DFT results

formula; symmetry; functional; net magnetic moment μ [Bohr magnetons per atom]
MnV5N3; Cm; r²SCAN; 0.0
Cu2AgIn3; Pmma; r²SCAN; 0.0
CuInO(AsO4); P-1; r²SCAN+rVV10; 0.0
Li6Mn2ON2S; R3m; r²SCAN; 0.0
Ga3Se4; P-1; r²SCAN+rVV10; 0.0
TlGeSe3; Cc; r²SCAN; 0.0
MgSc2S4 (magnesium scandium sulfide); Cmcm; r²SCAN; 0.0
LiMnOs3; P4/nmm; r²SCAN; 0.0
Zn2Sb2S5; Cmc21; r²SCAN+rVV10; 0.0
MgRu; P21; r²SCAN; 0.0
IrV2O7; P21/c; r²SCAN+rVV10; 0.0
Sr3MnO5; I4/mmm; r²SCAN+U; 0.0
Bi2GeSe5; Pnma; r²SCAN; 0.0
TiVSb; Pnma; r²SCAN; 0.0
Ga3Br5; C2/m; r²SCAN+rVV10; 0.0
Co2ZrSe3; P21/m; r²SCAN+rVV10; 0.4